Computed values

alpha-B2O3 / r2SCAN / modulus of rigidity: 50 GPa / E-modulus: 114 GPa [expt.: B2O3 (amorphous, glass): shear modulus 6.7 GPa (ultrasonic), Young's modulus 17.4 GPa (ultrasonic)]
NiCu7 (Fm-3m, #225) / phonons alone in r2SCAN, at 300 K / electronic mean free path ℓ at T = 300 K from r²SCAN, with any spin–orbit coupling correction included: 38.1 nm / ρph(300 K): 2.78 μΩ cm
ordered Sn0.5Ge0.5Te (R3m, #160) / HSE06 / theoretical lowest direct bandgap: 1.07 eV
CaGa2N2 (R-3m, #166), (10-14) facet / r2SCAN / IP: 3.3 eV
Si7Se12S2 (Ibam, #72) / HSE06 / formation energy per atom: -0.6 eV atom⁻¹
Pb2GeO6 (P321, #150) / r2SCAN / magnetic moment per atom: 0.0 Bohr magnetons per atom
orthorhombic Ba2SiO4 (Pnma, #62) / DD-r2SCANH with spin-orbit coupling / DD-r2SCANH minimum direct gap minus fundamental gap: 0.00 eV
Ni5Te4 (I4/m) / r2SCAN / atomic volume: 18 Å³/atom
Sr5Se14 (P-4) / HSE06 / theoretical lowest direct bandgap: 1.54 eV
CsBaP (P63/mmc) / r2SCAN+rVV10 / theoretical lowest direct bandgap: 1.12 eV
Ta2As (P4/nmm, #129) / r2SCAN+rVV10 / magnetic moment per atom: 0.0 Bohr magnetons per atom
Li2LuYFe2H12 (P3m1, #156) / r2SCAN / lattice thermal conductivity along the a axis at 300 K from the Boltzmann transport equation with r2SCAN: 7.22 W/(m K) / phonon thermal conductivity along b at 300 K from r²SCAN Boltzmann transport calculations: 7.22 W/(m K) / lattice thermal conductivity along the c axis at 300 K (BTE, r2SCAN): 5.43 W/(m K) / phonon mean free path at 50% cumulative lattice thermal conductivity at 300 K (BTE, r2SCAN): 44.7 nm / average lattice thermal conductivity κL at 300 K without isotope scattering (Boltzmann transport equation, r2SCAN): 6.64 W/(m K) / four-phonon scattering rate of heat-carrying phonons normalized to their total rate at 300 K (Boltzmann equation, r2SCAN functional): 6.0 %
AlMoO3 (R3c, #161), temperature: 300 / Boltzmann equation in the hybrid HSE06 (remark: without scattering by spins) / mean phonon thermal conductivity at 300 K from Boltzmann transport with the HSE06 hybrid functional: 11.61 W/(m K) / smallest eigenvalue of κ_lat (HSE06, phonon BTE, T = 300 K): 10.81 W/(m K) / lattice thermal conductivity anisotropy ratio κ_max/κ_min at 300 K (BTE, HSE06): 1.22
LiPt2Al4 (R-3m, #166) / r2SCAN / smallest principal plasma frequency ħω_p: 7.36 eV / intermediate principal plasma energy normalized to the largest: 1 / flat-surface solar absorptance: 22 % / T_vis (daylight, 10 nm thick film): 69 % / −ε1/ε2 at 800 nm: 4.47 / 800 nm reflectivity: 92 %
TaOBr3 (C2/m, #12) / r2SCAN+rVV10 / formation energy per atom: -1.6 eV atom⁻¹
Cs2CoO3 (Cmcm, #63) / r2SCAN+U / atomic volume: 22 Å³/atom
Mo6OsGe (Pm-3, #200), (210) facet / r2SCAN / E_surf: 2.8 J/m^2
CaIn2SbAs (P-3m1, #164) / HSE06+D3 / atomic volume: 28 Å³/atom
LaP (P63/mmc) / r2SCAN / theoretical lowest direct bandgap: 0.54 eV
Ti5Pt3 (P63/mcm, #193), (10-10) facet / r2SCAN / E_surf: 2.0 J/m^2
VRuRh5Ir (Immm, #71) / r2SCAN / intermediate principal plasma energy normalized to the largest: 0.99 / flat-surface solar absorptance: 22 % / T_vis (daylight, 10 nm thick film): 8 % / −ε1/ε2 at 633 nm: 0.56 / 633 nm reflectivity: 76 % / difference in reflectivity between polarization directions at a wavelength of 633 nm: 2 points
KLiZnSbP (P4/nmm, #129) / rev-vdW-DF2 / magnetic moment per atom: 0.0 Bohr magnetons per atom
SrCa6Pd3O12 (C2, #5) / r2SCAN / formation energy per atom: -2.3 eV atom⁻¹
TlYTe2 (R-3m, #166) / r2SCAN / modulus of rigidity: 21 GPa / E-modulus: 51 GPa